Calculated properties

| crystal | symmetry | system | method | remark | result |
|---|---|---|---|---|---|
| gas-phase dissociation GaHEt⁺ → GaH⁺ + C2H5 | - | - | ωB97M-V//ωB97X-D3(BJ) | not checked against measurements | dissociation energy D_0 3.37 eV |
| hydrogenated amorphous silicon nitride (a-SiN:H, 20 at.% H, Si44N62H26 supercell) | - | reaction Si-H + HF → Si-F + H2 of one molecule with one Si-H bond, one 1.47 Å bond taken as typical, bond lengths at the attacked Si: 1.47 Å to H and 1.72, 1.75, 1.85 Å to N, outgoing H attached to 1 Si | r2SCAN+rVV10 | barely checked against measurements; the glass is a bond-switching model; other bonds change too; probably about 0.2 eV too low, to judge by coupled cluster on molecules | activation energy relative to the molecule's lowest-energy state next to the bond 1.37 eV |
| Mo(CH2CHCH2)Cp(CO)2 adsorbed on Mo(321) | - | - | rev-vdW-DF2 | this method missed its lab check; some starts fell apart, so it may be short-lived | ΔE_ads (negative for stable adsorption) -5.69 eV; formation energy ΔEf with respect to solid molybdenum and gaseous CH4, H2O and H2 6.81 eV |
| β-Si3N4 | P63/m | Ge on Si's site, charge -1, spin 1/2, about Cs symmetry, nucleus: N with 2 Si at 1.65 to 1.69 Å and 1 Ge at 1.92 Å, 1.92 Å from the atom with the most spin, mean of 2 alike | r2SCAN on HSE06 geometries | this charge is never the stable one | ¹⁴N nuclear quadrupole coupling constant -1.81 MHz; Voronoi spin population of the atom 0.168 electrons |
| amorphous phase of In-Ga-Zn-O with 1:3:2 cation stoichiometry | - | O atom (neighbours Ga at 1.86 Å (which has 4 O), Ga at 1.88 Å (4 O), Zn at 1.95 Å (4 O); 2.39 Å from the defect) at an O vacancy (charge 0; the missing O was bonded to 2 In, 1 Ga and 1 Zn; nearest metals In at 1.8 Å, In at 1.9 Å, Ga at 2.2 Å, Zn at 2.5 Å and Ga at 3.6 Å) | HSE06 ΔSCF on r2SCAN geometries | not checked against measurements; a learned potential made the glass | oxygen 1s core-level binding energy minus its mean value in the film without defects 0.34 eV |
| amorphous phase of In-Ga-Zn-O with 1:2:1 cation stoichiometry | - | Zn atom (neighbours O at 1.99, 2.01, 2.10 and 2.11 Å; H at 1.82 Å; nearest metal Zn at 2.92 Å; 1.82 Å from the defect) at interstitial H (charge -1; as H on metal; nearest metals Zn at 1.8 Å, In at 1.9 Å, Zn at 2.8 Å, Ga at 3.0 Å and Zn at 3.2 Å) | HSE06 ΔSCF on r2SCAN geometries | not checked against measurements; a learned potential made the glass; usually not the lowest form at this charge; includes a lasting rearrangement of the glass; without the cell's charged background, about 0.2 eV higher per unit of positive charge | zinc 2p core-level binding energy minus its mean value in the film without defects -0.52 eV |
| Te-doped 3C-SiC (F-43m) with 3.12% of the Si sites substituted (1.5×10²¹ cm⁻³) | - | ordered doping, neutral -43m-symmetry centers, lattice parameters constrained to undoped r2SCAN values, excluding spin-orbit coupling | TASK on r2SCAN geometries | the same calculation in HSE06 missed its lab check; another form is close in energy, and other methods may prefer it | calculated doping-induced band gap change between the host-like band edges -0.160 eV |
| pseudomorphic Ta/Rh(111) | - | film thickness of 2 monolayers | r2SCAN+rVV10 | the slab's magnetism may be an artefact | Φ 5.57 eV; shortest distance between the first layer and substrate Rh atoms 2.72 Å; net Bader charge per atom of the first layer 0.43 e; size of the outermost atomic layer's Hirshfeld spin moment, per atom 0.00 Bohr magnetons; surface d-band center vs. EF, top layer 0.99 eV |
| monoclinic HfO2 | P21/c | As_i defect | G0W0 from r2SCAN + r2SCAN relaxation energies | a lower state may be missing; the host's gap may be too narrow; not converged with the cell's size; not checked against measurements | transition level (3-/-) above Ev 4.57 eV |
| SiH2(NEt2)2 adsorbed on fluorinated wurtzite ZnO(10-10), with 11.9 F per nm² | - | coverage 0.50 per nm², intact | r2SCAN+rVV10 | the surface is metastable, as it has a lower form; a bond of the surface opens | substrate deformation energy E_def,sub 0.96 eV; adsorbate contribution to the deformation energy 0.39 eV; interaction energy of the strained adsorbate and surface in the distortion/interaction analysis -3.04 eV; non-local dispersion part of the adsorption energy -0.57 eV |
| hydroxylated (0001) surface of α-quartz SiO2 with 9.7 geminal Si-OH groups per nm² | - | etch step (*O)Si(OH)3 + H2O(g) + NH3(g) → *OH + NH3(g) + Si(OH)4(g) (H2O breaking the last Si-O back bond, with NH3 as the proton's relay; once the site has reacted with 1 H2O), 1.44 nm² surface cell | rev-vdW-DF2//r2SCAN+rVV10 | not checked against measurements; other bonds change too | E_rxn (non-interacting products minus non-interacting reactants) 0.77 eV; reaction energy from separated reactants to adsorbed products -0.84 eV; energy change on desorption of both gaseous product molecules 1.62 eV |
| bare Cu(111) slab | - | SiH4 adsorbed, 0.88 nm² supercell | r2SCAN+rVV10 | - | E_ads of the molecule (negative = bound) -0.60 eV |